First-principles data

| Formula | Symmetry | Method | Electron DOS mass mde [m_e] | Conduction band effective density of states Nc at 300 K [cm⁻³] | Energy separation to the next conduction band [eV] | Effective mass of a hole (m*h) [m_e] | DOS effective mass m*_DOS (holes) [m_e] | 300 K effective density of valence-band states NV [cm⁻³] |
|---|---|---|---|---|---|---|---|---|
| monoclinic PbInBrF₂ | P2₁/m | r²SCAN+rVV10 | 1.6 | 5.1e+19 | 0.00 | 2.6 | 6.5 | 4.2e+20 |